According to transition-state theory on r2SCAN+rVV10, an individual Ti atom on the (0001) surface of Os (remark: this method missed its lab check on barriers) has a hopping rate per path in the easiest direction at 25 °C of 130000 s⁻¹, a hopping rate per path in the easiest direction at 100 °C of 4.2e+06 s⁻¹, a hopping rate per path in the easiest direction at 250 °C of 2.1e+08 s⁻¹ and a hopping rate per path in the easiest direction at 400 °C of 1.8e+09 s⁻¹. At the r2SCAN+rVV10//rev-vdW-DF2 level, MoSi$_2$(s) formation via Mo(C$_6$H$_6$)$_2$(g) + 2 SiH$_3$CH$_3$(g) → MoSi$_2$(s) + 7 C$_2$H$_2$(g) + 5 H$_2$(g) (remark: this method missed its lab check, putting depositions too far uphill) shows a reaction energy without zero-point or thermal corrections of 16.01 eV, a ΔG$_{rxn}$ (200 °C, each gas at 1 bar) of 8.62 eV, a ΔG$_{rxn}$ (300 °C, each gas at 1 bar) of 7.30 eV and a ΔG$_{rxn}$ (400 °C, each gas at 1 bar) of 5.96 eV. At the r²SCAN level, an In atom (bonded to 5 O; 3.01 Å from the defect) at interstitial H (charge -1; as H on metal; nearest metals Ga at 1.6 Å, Zn at 2.6 Å, Ga at 2.8 Å, Zn at 2.9 Å and In at 3.0 Å) in non-crystalline In–Ga–Zn oxide with [In]:[Ga]:[Zn] = 1:2:1 (remark: such values missed their lab check, which had only other elements; a learned potential made the glass; usually not the lowest form at this charge; includes a lasting rearrangement of the glass) shows a QCC C_Q for In-115 of 446 MHz and a η (EFG) of 0.71. According to HSE06//r2SCAN+rVV10, the reaction HF(g) → F(surface) + 1/2 H2(g) on initially bare Si(111), with adatoms and rest atoms (2×2), after adsorbing 15.6 F per nm² (1.53 nm² cell) (remark: r2SCAN+rVV10 missed its lab check on metals; a rebuilt layer, which a real surface needn't reach) has an average ΔE of reaction over the coverage range from zero to the present coverage of -1.44 eV.